DFT (r2SCAN) gives a neutral vacancy on the P sublattice (next to 3 Ga and 1 In) in InGa5P3As3 in Pmm2 (24 atoms per supercell, pure elements as reference) a ΔE_f of 3.24 eV.